First-principles data

crystal & symmetry & system & method & result \\
\hline
Sr2Ni2As2N & C2/m, monoclinic & - & r²SCAN+rVV10 & density of states within about 0.2 eV of the Fermi level 0.569 states/eV per atom \\
SrGeSe3 & C2/m, monoclinic & (001)-oriented surface, thickness t = 18.8 Å & DFT-HSE06 & ionization energy 5.48 eV \\